DFT results

Task: estimate the DFT-HSE06 result for ZnGeAs$_{2}$(100) [I$\bar{4}$2d] grown on Si$_{3}$Ge(110) [P$\bar{4}$m2] [diamond structure (100)], fit 2 (remark: not checked against measurements).
Answer: valence offset (film less substrate) 0.30 eV and conduction offset (film less substrate) 0.50 eV